Computed values

PBEsol+DMFT gives a (10-10)-oriented surface of Sc-Ni-Sn compound ScNiSn (No. 189) (d_slab = 6.2 Å) a highest long-lived on-site d-electron moment in the paramagnetic (PM) phase of 0.037 Bohr magnetons, a largest instantaneous d-electron local moment of 0.977 Bohr magnetons and a quasiparticle mass renormalization of 1.083.
HSE gives a (110)-oriented surface of Ag-Cu-Al compound Ag2Cu3Al8 (No. 65) (d_slab = 6.8 Å) a vacuum work function of 4.4 eV.